Calculated properties

interstitial chlorine in amorphous indium gallium zinc oxide (In:Ga:Zn = 2:1:2), charge -1, as a chloride ion, with Cl bonded to Zn at 2.36 Å, In at 2.58 Å, In at 2.83 Å | r2SCAN meta-GGA (remark: a learned potential made the glass) | ω_max of the defect (harmonic, host fixed) 270 cm^-1 | atoms-in-molecules (AIM) charge on that chlorine atom -0.66 e
interstitial chlorine in amorphous indium gallium zinc oxide (In:Ga:Zn = 1:4:1), charge -1, as a chloride ion, with Cl bonded to Zn at 2.43 Å, In at 2.83 Å, In at 3.00 Å | r2SCAN meta-GGA (remark: a learned potential made the glass) | ω_max of the defect (harmonic, host fixed) 250 cm^-1 | atoms-in-molecules (AIM) charge on that chlorine atom -0.70 e
a-InGaZnO (In:Ga:Zn = 10:1:1) with one O atom replaced by F, charge -1, as a fluoride ion, with two electrons trapped near it, with F bonded to In at 2.25 Å, In at 2.37 Å | r2SCAN meta-GGA (remark: a learned potential made the glass; in a larger cell the conduction band may take its electrons; the ion has left its site, so it's more like an interstitial near a neutral vacancy) | ω_max of the defect (harmonic, host fixed) 285 cm^-1 | atoms-in-molecules (AIM) charge on that fluorine atom -0.83 e
F_i in a-Ga-Zn-O (Ga:Zn = 1:1), q = -1, fluoride, d(F–Ga) = 1.85 Å, d(F–Zn) = 2.06 Å | r2SCAN meta-GGA (remark: a learned potential made the glass) | ω_max of the defect (harmonic, host fixed) 480 cm^-1 | atoms-in-molecules (AIM) charge on that fluorine atom -0.79 e
F_i in a-In-Zn-O (In:Zn = 2:1), q = -1, F present as a fluoride ion with F–Zn 1.91 Å, F–Zn 2.22 Å, F–In 2.37 Å | r2SCAN meta-GGA (remark: a learned potential made the glass) | ω_max of the defect (harmonic, host fixed) 418 cm^-1 | atoms-in-molecules (AIM) charge on that fluorine atom -0.79 e
interstitial chlorine in low-density amorphous InGaZnO4 (4.75 g/cm³), charge -1, as a chloride ion, with Cl bonded to Zn at 2.25 Å | r2SCAN meta-GGA (remark: a learned potential made the glass) | ω_max of the defect (harmonic, host fixed) 262 cm^-1 | atoms-in-molecules (AIM) charge on that chlorine atom -0.67 e